crystal & symmetry & case & functional & result \\
\hline
WMo3Te6Se2 & P3m1 & - & r2SCAN+rVV10 & electron mass (in the ab plane) 0.45 m_e \\
Sr$_{2}$AcReO$_{6}$ (strontium actinium rhenium oxide) & No. 2 & - & r2SCAN shifted to the HSE06 gap & refractive index at 589 nm (at 13° from a) 1.82; refractive index at 589 nm (at 56° from b) 1.98; refractive index at 589 nm (at 32° from c) 2.25 \\
Na$_{2}$Cd$_{3}$O$_{4}$ (sodium cadmium oxide) & No. 12 & - & DFT-r2SCAN & nearest neighbours (Cd–O) 2.24 Å; nearest neighbours (Na–O) 2.26 Å \\
ZnCoPuO$_{6}$ (zinc cobalt plutonium oxide) & No. 163 & - & r2SCAN+U & electron effective mass 7.50 electron masses \\
Zr$_{2}$SeS$_{2}$ & No. 15 & - & DFT-r2SCAN & field gradient Vzz (Zr) 2.36 ×10²¹ V/m²; field gradient's asymmetry (Zr) 0.92; quadrupole coupling size (Zr) 10.0 MHz; highest NQR line (Zr) 2.69 MHz; field gradient Vzz (Se) 2.41 ×10²¹ V/m²; field gradient's asymmetry (Se) 0.01 \\
intermetallic Sc$_{3}$Zr$_{4}$Ti & No. 25 & - & DFT-r2SCAN & electrons per atom (filled shells, Sc 3d) 1.9; band centre from the Fermi level (filled shells, Sc 3d) -1.03 eV; electrons per atom (filled shells, Zr 4d) 3.1; band centre from the Fermi level (filled shells, Zr 4d) -1.22 eV; electrons per atom (filled shells, Ti 3d) 2.9; band centre from the Fermi level (filled shells, Ti 3d) -1.03 eV \\
intermetallic Y$_{2}$Pt$_{2}$Ag & No. 127 & - & DFT-r2SCAN & electrons per atom (filled shells, Y 4d) 2.0; band centre from the Fermi level (filled shells, Y 4d) -3.03 eV; electrons per atom (filled shells, Pt 5d) 9.1; band centre from the Fermi level (filled shells, Pt 5d) -3.44 eV; electrons per atom (filled shells, Ag 4d) 9.8; band centre from the Fermi level (filled shells, Ag 4d) -4.80 eV \\
Pd$_{6}$SnB$_{2}$ (palladium tin boride) & No. 12 & 119Sn Mössbauer spectroscopy & DFT-r2SCAN & isomer shift against CaSnO3 or SnO2 (Sn) 1.87 mm/s; quadrupole splitting (Sn) -1.51 mm/s; field gradient Vzz (Sn) 17.4 ×10²¹ V/m²; field gradient's asymmetry (Sn) 0.52 \\